Calculated properties

Calculations on zircon-type HfSiO4 (gap: HSE06, wavelength: 193, thickness: 500) with r²SCAN with independent particles and HSE06's gap, at 193 nm yield a refractive index at 193 nm (for photon energies below the direct gap) of 2.16 and a double refraction at 193 nm (if that is longer than the direct-gap wavelength) of 0.052.